DFT results

Compound, Symmetry, Method, Theoretical smallest valence-to-conduction band separation at the same k-point [eV]
ScPS4, "P-1, No. 2", HSE, 2.89
Sr3Cr2O6, "I4/mmm, No. 139", r²SCAN+U, 0.48
CuCrTiO4, "Cm, No. 8", r²SCAN+U, 1.13
BaSrYNbO6, "F-43m, No. 216", HSE, 4.51